Computed values

| Compound | Space group | Functional | Result |
|---|---|---|---|
| Hg3TiO2F6 | R-3m, #166 | r²SCAN+rVV10 shifted to the HSE06 gap | calculated onset above band gap 1.60 eV; onset of direct absorption at 10 per μm 5.02 eV; direct absorption at 589 nm 0.00 per μm; efficiency of an ideal solar cell 0.5 μm thick by direct absorption 0.2 % |
| Ca5Sn2Bi2 | Cmce, #64 | r²SCAN+rVV10 | calculated band gap 0.0 eV |
| Ba2Pd4ZnGa3 | P-4m2, #115 | r²SCAN | reflectance (450 nm) 47 %; reflectance (550 nm) 63 %; reflectance (633 nm) 63 %; reflectance (650 nm) 65 % |
| Ca2RhPd3Ga4 | P-4m2 | r²SCAN | electrons per atom (filled shells, Rh 4d) 8.5; band centre from the Fermi level (filled shells, Rh 4d) -2.42 eV; electrons per atom (filled shells, Pd 4d) 9.3; band centre from the Fermi level (filled shells, Pd 4d) -3.63 eV; electrons per atom (filled shells, Ga 4s) 1.3; band centre from the Fermi level (filled shells, Ga 4s) -6.63 eV |